DFT results

At the transition-state theory on r2SCAN+rVV10 level, the reaction [C6H5FN]* + HfCl4 → Cl* + [C6H5FN]HfCl3 at a full inhibitor layer of FC6H4NH2 (bound by FC6H4NH2 + OH* → C6H5NF* + H2O; 3.3 per nm²), less one molecule per cell, on amorphous HfO2 with 6.7 OH per 100 Å² of surface (surface cell area 1.19 nm², p = 10 Pa) (remark: not checked against measurements; from a constrained structure, not a true saddle; one patch of a glass that a learned potential made; with estimated vibrations) shows a log10(A / s⁻¹) for the reaction from the adsorbed state at 250 °C of 13.1 and a log10[k(250 °C)/s⁻¹] for the adsorbed precursor state reacting of -2.3.